First-principles data

PBE predicts that InNi2BiSb2 (R3m) (on the lattice of InAu2BiSb2) (remark: doubtful: the result may have an error that comes from the set-up or the analysis) has an avg. 1NN shell distance (Ni site) of 2.898 Å.